DFT results

crystal  symmetry  system  theory  result
Ti3WCN3  P4/mmm  -  HSE  DOS within ~0.2 eV of E_F 0.373 states/eV per atom
Mo₂AsP  Imm2  -  HISS  DOS within ~0.2 eV of E_F 0.413 states/eV per atom; mean carrier speed at the Fermi energy 5.180 10⁵ m/s
ZrVCu  Imma  on the lattice of ZrVIr  GGA-PBEsol  DOS within ~0.2 eV of E_F 1.574 states/eV per atom; spin polarization near the Fermi level -3.87 %; maximum local spin moment 0.318 μB; orientationally averaged unscreened plasma frequency 3.283 eV; orientationally averaged ρλ figure of merit 10.18 10⁻¹⁶ Ω m²
SrAs₂  P2₁/m  -  r²SCAN  DOS within ~0.2 eV of E_F 0.071 states/eV per atom
ZnCoZr  Cmcm  -1.6% uniaxial strain along [001]  HISS  DOS within ~0.2 eV of E_F 0.373 states/eV per atom; strain energy per atom 2.359 meV/atom; tension-positive uniaxial stress -3.094 GPa
Zr₂CAs  P6₃/mmc  -  LAK  DOS within ~0.2 eV of E_F 0.468 states/eV per atom
Pd₅ScAs  P4/mmm  -  GGA-PBEsol  DOS within ~0.2 eV of E_F 0.225 states/eV per atom; Voigt–Reuss–Hill shear modulus 66.79 GPa; polycrystalline Young's modulus (Hill) 177.2 GPa; elastic tensor component C11 240.1 GPa; elastic tensor component C12 142.7 GPa; elastic tensor component C13 128.4 GPa
AgAuTi₄  P4/mmm  -  HISS  DOS within ~0.2 eV of E_F 0.297 states/eV per atom
Ti₂SiPTe₂  P4̄m2  on the lattice of Hf2SiPTe2  rVV10  DOS within ~0.2 eV of E_F 0.354 states/eV per atom
TaHfBa₂O₆  Fm3̄m  -  mBEEF  DOS within ~0.2 eV of E_F 0.206 states/eV per atom
Mo₃VN₄  P6̄m2  +2.4% shear strain between [0001] and [1-100]  SOGGA11  DOS within ~0.2 eV of E_F 0.370 states/eV per atom
W  Pm3̄n  +1% uniaxial strain along [110], other dimensions held  r2SCAN+SOC  DOS within ~0.2 eV of E_F 0.335 states/eV per atom; strain energy per atom 2.454 meV/atom; tension-positive uniaxial stress 4.777 GPa